- B-tantala, (010)-plane biaxial strain: +2.25%: DFT-r2SCAN (remark: doubtful) mean electron effective mass 2.03 m_e
- tetragonal BaO6PbZr2 (space group P4/mmm), (001)-plane biaxial strain: +1%: LAK (remark: doubtful) mean electron effective mass 0.88 m_e
- hexagonal C2GaNb (space group P63mc), (11-20)-plane biaxial strain: +1.5%: LAK mean electron effective mass 0.31 m_e
- tetragonal BaCaO6Zr2 (space group P4/mmm): DFT-PBE mean electron effective mass 0.50 m_e
- rhombohedral AgCl2Li (space group R-3m): DFT-PBEsol mean electron effective mass 0.37 m_e
- ScTaO4 (space group P21/c), -1.2% biaxial strain in the (001) plane: optB88-vdW (remark: doubtful) mean electron effective mass 1.50 m_e
- monoclinic GeSi2 (space group C2/m), uniaxially strained by +3% along [100], zero transverse strain: DFT-PBE mean electron effective mass 0.19 m_e
- monoclinic AlAsGa5P5 (space group Cm), pressurized to 1 GPa: DFT (LDA) (remark: doubtful) mean electron effective mass 0.24 m_e
- monoclinic F5MgSb (space group P21/c), (010)-plane biaxial strain: +0.8%: DFT-PBE mean electron effective mass 0.92 m_e
- trigonal N2ScY (space group P3m1): mBJ mean electron effective mass 0.82 m_e
- tetragonal Pb3S2Se (space group I4/mmm), (001)-plane biaxial strain: +1.6%: DFT-PBEsol mean electron effective mass 0.15 m_e
- monoclinic LaO7ScSi2 (space group C2): DFT-PBE (remark: doubtful) mean electron effective mass 2.54 m_e
- monoclinic ordered Ge1.5Si1.5N4 (space group Pm), (100)-plane biaxial strain: +2.4%: PBE+D3 mean electron effective mass 0.34 m_e
- tetragonal ordered Sr0.5Ca0.5Te (space group P4/mmm): DFT-PBEsol (remark: doubtful) mean electron effective mass 0.34 m_e
- rhombohedral Al2LaO6Y (space group R32), (0001)-plane biaxial strain: +1.2%: DFT-PBEsol (remark: doubtful) mean electron effective mass 1.34 m_e
- Al4SeS3 (space group P3m1): DFT-r2SCAN mean electron effective mass 0.51 m_e
- tetragonal La3N3O4Ti2 (space group I-4m2), uniaxial strain ∥ [110]: +2%: DFT-PBE mean electron effective mass 0.48 m_e
- triclinic CdGe2Mg3N8Si2 (space group P1): DFT-r2SCAN mean electron effective mass 0.30 m_e
- tetragonal Hf2S8TiZr (space group P-42m), pressurized to 5 GPa: DFT-PBE mean electron effective mass 0.20 m_e
- rhombohedral Al7Te10 (space group R32): DFT (LDA) mean electron effective mass 0.78 m_e
- monoclinic zirconium dioxide, -1.5% (010) biaxial strain, out-of-plane dimension fixed: DFT-PBE mean electron effective mass 1.33 m_e
- trigonal MoSSe3W (space group P3m1), (0001)-plane biaxial strain: +1.5%: PBE+D3(BJ) (remark: doubtful) mean electron effective mass 0.66 m_e
- trigonal ordered Cd0.5Zn0.5S (space group P3m1), +3% (10-10) biaxial strain, out-of-plane dimension fixed: DFT-PBEsol mean electron effective mass 0.13 m_e
- hexagonal GST124 (space group R-3m): r2SCAN+rVV10 mean electron effective mass 0.14 m_e